{"compound": "PtAg₃Sn₄", "space_group": "P2/m", "method": "PET-OMAD-S (machine-learned potential)", "atomic volume [Å^3/atom]": 21.8}
{"compound": "MoReS₂Se₂", "space_group": "P3m1", "method": "PBE+D3(BJ)", "atomic volume [Å^3/atom]": 18.1}